{"compound": "SiH2(NHtBu)2 adsorbed on bare GaN(10-10)", "system": "coverage 0.55 per nm², intact", "method": "r²SCAN+rVV10", "remark": "partly dissociated, with a bond stretched by over 18%", "total Bader charge summed over the adsorbate atoms, net of nuclear charge [e]": 0.29, "adsorption-induced vacuum level shift [eV]": -0.68}
{"compound": "AlI3 adsorbed on Al-terminated Al3Ta(110) precovered with 8.6 Cl per nm²", "system": "1.4 nm² cell", "method": "rev-vdW-DF2", "remark": "the surface itself rearranges; the layer rearranges into a lower form than its reference; the layer has a lower arrangement that the search missed; may include a further rebuilding of the surface", "q_Bader(ads) [e]": 0.06, "work function change upon adsorption, ΔΦ [eV]": 0.79, "harmonic ν_max of the adsorbate [cm⁻¹]": 372}
{"compound": "H(ads) on Ru(0001) carrying 1.3 preadsorbed hfac ligands per square nanometre", "system": "1.59 nm² cell, hfac: hexafluoroacetylacetonate", "method": "rev-vdW-DF2", "q_Bader(ads) [e]": -0.26, "work function change upon adsorption, ΔΦ [eV]": 0.00, "harmonic ν_max of the adsorbate [cm⁻¹]": 1082}
{"compound": "Co(CO)4 adsorbed on Si-terminated CoSi2(111) precovered with 5.4 I per nm²", "system": "1.12 nm² cell", "method": "rev-vdW-DF2", "q_Bader(ads) [e]": -1.03, "work function change upon adsorption, ΔΦ [eV]": 0.20, "harmonic ν_max of the adsorbate [cm⁻¹]": 2024}
{"compound": "SiI/HfSi(210) (Si termination, lattice parameters b < c < a)", "method": "rev-vdW-DF2", "remark": "some starts fell apart, so it may be short-lived", "q_Bader(ads) [e]": -0.47, "adsorbate-induced work function change, one adsorbate per 1.07 nm² [eV]": 0.17, "harmonic ν_max of the adsorbate [cm⁻¹]": 269}
{"compound": "Co(CO)4 adsorbed on the CH3-precovered (4.4 nm⁻²), Al/Co-terminated CoAl(110) surface", "system": "0.91 nm² cell", "method": "rev-vdW-DF2", "remark": "the layer rearranges into a higher form than its reference, and a lower one may exist; a pose with a barely broken bond is lower; an adsorbed state may be short-lived; it may split as it lands", "q_Bader(ads) [e]": -1.18, "work function change upon adsorption, ΔΦ [eV]": 1.45, "harmonic ν_max of the adsorbate [cm⁻¹]": 1985}
{"compound": "SiHCl2 at Si-terminated WSi2(112) (tetragonal polymorph) precovered by 4.8 CH3 per nm²", "system": "1.24 nm² cell", "method": "rev-vdW-DF2", "remark": "the surface itself rearranges; the layer rearranges into a higher form than its reference, and a lower one may exist", "q_Bader(ads) [e]": -0.41, "work function change upon adsorption, ΔΦ [eV]": 0.51, "harmonic ν_max of the adsorbate [cm⁻¹]": 2064}
{"compound": "CoCp(CO)2 adsorbed on bare wurtzite ZnO(10-10)", "system": "coverage 0.75 per nm², intact", "method": "r²SCAN+rVV10", "total Bader charge summed over the adsorbate atoms, net of nuclear charge [e]": 0.13, "adsorption-induced vacuum level shift [eV]": -0.53}